Computed values

r2SCAN ΔSCF on r2SCAN+rVV10 geometries run on non-crystalline SiO₂ carrying 4.1 fluorine atoms per nm² of surface, C atom (bonded to H, C and N; one of 2 alike) of intact adsorbed imidazole, coverage 0.69 per nm² (remark: its lab check passed, but had no case like this; one small patch, and a learned potential made the glass; the surface is metastable, as it has a lower form) finished: core-level C 1s binding energy (from the vacuum level of the adsorbate-free surface, calibrated to one measured line) = 292.18 eV